Simulation summary

r²SCAN predicts that O interstitial in amorphous InGaZnO4 (at a site where it rests at charge 0 as a peroxide ion, with O bonded to Ga at 2.00 Å, Zn at 2.28 Å, and O bonded to Ga at 1.93 Å, Zn at 2.14 Å, In at 2.43 Å) (remark: a learned potential made the glass; not checked against measurements, and a related check on crystals missed; a single hole may be bound too weakly; one site in one model; includes a lasting rearrangement of the glass; a lower form of another sort isn't counted) has an effective U of the defect of -1.00 eV. PBEsol on HSE06 geometries predicts that Ta_i in Si (charge +1, spin 1, about C3v symmetry, nucleus: Si with 4 Si at 2.35 to 2.36 Å, 4.52 Å from the atom with the most spin, mean of 3 alike) (remark: the ground state is unsure; sensitive to the k-mesh) has a Voronoi spin population of the atom of 0.009 electrons. RPBE on r2SCAN geometries gives Ti diffusion via vacancies in orthorhombic MoN (Pnma) (on the Mo site, paired with a V_Mo, axes b < c < a) (remark: the same calculation in r2SCAN missed its lab check; the perfect host can distort, which makes this less sure) an extrinsic diffusion activation energy (fixed vacancy concentration) of 2.60 eV. transition-state theory on rev-vdW-DF2//r2SCAN+rVV10 predicts that the reaction Zr(NMe2)4 → ZrC8H24N4* (in which the surface's N-Si bond parts; Zr(NMe2)4 = tetrakis(dimethylamido)zirconium) on amorphous Si3N4 with 4.3 NH2 and 4.3 NH per 100 Å² of surface (A = 1.16 nm², P = 10 Pa) (remark: this method missed its lab check on sticking probabilities; its edge-sharing tetrahedra may be unusually reactive; one patch of a glass that a learned potential made; other bonds change too; the slab has a lower form; with estimated vibrations) has a log10 of the net rate per site in s⁻¹ at 150 °C, for this reaction in the absence of competing ones of -10.8, a log10 of the net rate per site in s⁻¹ at 250 °C, for this reaction in the absence of competing ones of -10.0, a log10 of the net rate per site in s⁻¹ at 350 °C, for this reaction in the absence of competing ones of -9.4 and a log10 of the net rate per site in s⁻¹ at 450 °C, for this reaction in the absence of competing ones of -9.0. RPBE//rev-vdW-DF2 predicts that Mo((CH3)3CN)2(N(CH3)2)2 adsorbed on Mo(110) precovered with 24.0 B per nm² (cell cross-section 1.75 nm^2) (remark: the same calculation in rev-vdW-DF2 missed its lab check on clean surfaces; the search may have missed a lower arrangement of the layer; it binds differently on the clean surface) has a ΔE_ads relative to the clean surface (positive = weaker adsorption) of -0.61 eV. binary-encounter-Bethe (BEB) theory on Hartree-Fock orbitals with an ωB97M-V threshold predicts that gaseous CO(OH)2 (name: carbonic acid) has a total electron ionization (EI) cross-section maximum of 6.03 Å². r2SCAN+rVV10 predicts that HCOOH on amorphous SiO2 with 2.1 trimethylsiloxy (OSiMe3) and 2.1 OH groups per nm² (undissociated, 0.69 molecules/nm²) (remark: distant slab atoms move, so it may depend on the cell's size; one small patch, and a learned potential made the glass; the surface is metastable, as it has a lower form; at best metastable, as a reacted form is lower in r2SCAN+rVV10) has an adsorbate charge state from Bader charge analysis (net charge, electron gain negative) of 0.01 e and a vacuum level shift upon adsorption of -0.11 eV. PBEsol on r2SCAN geometries predicts that Pd_Ti in cubic TiN (Fm-3m) (Δμi ≤ 0 and vacancy E_f ≥ 0 as the only bounds on the rich limits, no limits from other compounds) (remark: not checked against measurements) has a Pd impurity formation energy in the Ti-rich limit, referenced to bulk Pd of 5.26 eV and a Pd impurity formation energy in the N-rich limit, referenced to bulk Pd of 2.72 eV. transition-state theory on rev-vdW-DF2//r2SCAN+rVV10 predicts that the reaction Hf(NMe2)4 → Hf(NMe2)3* + NMe2* (Hf(NMe2)4 = tetrakis(dimethylamido)hafnium) at a full inhibitor layer of pyrrole (bound by pyrrole → C4H4N* + ½ H2; 4.7 per nm²), less one molecule per cell, on bare W(110) (1.48 nm² cell, gas at 10 Pa) (remark: not checked against measurements; with estimated vibrations) has a log10 of the first-order rate constant for reaction of the adsorbed species, in s⁻¹, at 250 °C of -8.6. r2SCAN+rVV10 predicts that a free-standing (011) film of 8 cation layers cut from polar orthorhombic (Pca21) ZrO2 (polar axis c, with 3 HCl taken up on each face per 38 Å² cell) (remark: not checked against measurements; it may have no barrier to the lower form; only metastable) has a layer-averaged bond length for cation layer 1 (layer 1 at the positive polar face) of 2.206 Å, a layer-averaged bond length for cation layer 2 (layer 1 at the positive polar face) of 2.148 Å, a layer-averaged bond length for cation layer 3 (layer 1 at the positive polar face) of 2.131 Å, a layer-averaged bond length for cation layer 4 (layer 1 at the positive polar face) of 2.132 Å, a layer-averaged bond length for cation layer 5 (layer 1 at the positive polar face) of 2.142 Å and a layer-averaged bond length for cation layer 6 (layer 1 at the positive polar face) of 2.166 Å. scalar-relativistic CCSD(T) gives the Ni + Cs system (two neutral atoms in free space) (lowest-lying state found, measured from the free-atom dissociation limit) (remark: not checked against measurements) an interatomic potential energy U(r) at r = 1.1 Å of 96.18 eV, an interatomic potential energy U(r) at r = 1.2 Å of 60.05 eV, an interatomic potential energy U(r) at r = 1.3 Å of 37.71 eV, an interatomic potential energy U(r) at r = 1.4 Å of 23.54 eV, an interatomic potential energy U(r) at r = 1.5 Å of 14.43 eV and an interatomic potential energy U(r) at r = 1.6 Å of 8.569 eV. LAK on r2SCAN geometries gives an In atom (bonded to 5 O; 3.63 Å from the defect) at an O vacancy holding two H (charge 0; as two H on metals; the missing O was bonded to 3 In; nearest metals In at 1.9 Å, In at 2.1 Å, In at 2.1 Å, In at 3.7 Å and In at 3.7 Å) in a-InGaO (In:Ga = 3:1) (remark: such values missed their lab check, which had only other elements; a learned potential made the glass) a nuclear quadrupole interaction constant C_Q(¹¹⁵In) of -277 MHz. r2SCAN+rVV10 predicts that wurtzite-type Al0.75Sc0.25N with lanthanum substituted on 16.7% of the cation sites ((0001) film, equibiaxial strain +3%, one SQS realization, cell contents Al28Sc12La8N48) (remark: this method missed its lab check) has an electronic dielectric constant in the basal plane of 5.71 and an electronic contribution-only relative permittivity ε∞,33, 3 ∥ c of 5.86. r²SCAN predicts that the P_Si-F_i complex in 4H-SiC (P63mc) (global-minimum configuration found for each charge state) (remark: the pair may not be bound; its two charges lie on unlike sites or axes; not checked against measurements) has a (2+/0) CTL above the VBM of 0.12 eV, a pressure coefficient of the (+2/0) transition level relative to the valence band maximum of -5 meV/GPa and a pressure dependence of the (+2/0) level depth below EC, d(EC − ET)/dP of 7 meV/GPa. r2SCAN+rVV10 gives wurtzite-type AlN with neodymium substituted on 8.33% of the cation sites (zero external stress, random alloy modelled by one Al44Nd4N48 SQS) a mean qB(Al) of 2.49 e, a mean qB(Nd) of 1.85 e and a mean qB(N) of -2.44 e. r2SCAN + T-matrix and Boltzmann transport predicts that oxygen vacancies in rutile GeO2 (defect charge +2, conc. 1E20 cm-3, temp. 300 K, relaxation-time approx., w/o free-carrier scattering) (remark: this method missed its lab check on dopants that give free carriers; the defect's scattering is probably a little low; a lower structure may have been missed; this charge state may not be the stable one) has an upper cutoff frequency for 50% of the cumulative phonon thermal conductivity of 3.6 THz and a MFP below which phonons contribute 50% of the lattice thermal conductivity of 67 nm.